First-principles data

We ran PET-MAD-S 1.6 (machine-learned potential) on In2AlGaS6 (R3, No. 146) and found that its incompressibility is 84 GPa. We ran PBE on Ga6P2NAs3 (P31m, No. 157) and found that its incompressibility is 75 GPa. We ran PBEsol on ZrSiN2O (Cc, No. 9) and found that its incompressibility is 131 GPa. We ran PBE on MgLaTl (P-62m) and found that its incompressibility is 46 GPa. When SnGeSi2O8 (P1, No. 1) is calculated with MACE-MPA-0 (machine-learned potential), the incompressibility is 37 GPa. When GaAlAsSb (P3m1, No. 156) is calculated with SevenNet-l3i5 (machine-learned potential), the incompressibility is 54 GPa. When Ga2Al2GeO8 (C2/m, No. 12) is calculated with MACE-MPA-0+D3(BJ) (machine-learned potential), the incompressibility is 154 GPa. When B3 magnesia is calculated with rigid-ion Morse (force field), the incompressibility is 121 GPa. Measurements on MgO (periclase, Fm-3m) find a bulk modulus of 160 GPa (single crystal, 298 K, adiabatic). When NbMoCN (P3m1) is calculated with PBE, the incompressibility is 315 GPa. We ran LDA on GaAlSb2 (P-4m2, No. 115) and found that its incompressibility is 56 GPa. We ran PBE on YSc2N3 (Immm, No. 71) and found that its incompressibility is 182 GPa. We ran PBE on Al6P3SbAs2 (C2, No. 5) and found that its incompressibility is 70 GPa. We ran SevenNet-0 (machine-learned potential) on Sc2AlGaO6 (Cm, No. 8) and found that its incompressibility is 145 GPa. When Mg3CdO4 (P-43m, No. 215) is calculated with MACE-MPA-0 (machine-learned potential), the incompressibility is 94 GPa. When AgPb (Pm-3m, No. 221) is calculated with PBE, the incompressibility is 53 GPa. We ran r²SCAN+rVV10 on Be3ZnSTe2Se (Cm, No. 8) and found that its incompressibility is 69 GPa. When HfTaC2 (P-4m2, No. 115) is calculated with PET-MAD-S 1.6 (machine-learned potential), the incompressibility is 188 GPa. When Al2In2P2AsSb (Pmm2) is calculated with LDA, the incompressibility is 68 GPa. When TaNb2Ge6 (C222, No. 21) is calculated with PBE, the incompressibility is 146 GPa. We ran PET-OMat-S (machine-learned potential) on Ta4Nb2CN5 (Pm) and found that its incompressibility is 297 GPa. We ran LDA on In3GaSb4 (P-43m, No. 215) and found that its incompressibility is 49 GPa. We ran MACE-MPA-0 (machine-learned potential) on CoPt (Pmma) and found that its incompressibility is 229 GPa. We ran EAM (force field) on FeCoPt2 (Pmmm) and found that its incompressibility is 224 GPa. When TaSnS2Se2 (P3m1, No. 156) is calculated with rev-vdW-DF2, the incompressibility is 39 GPa.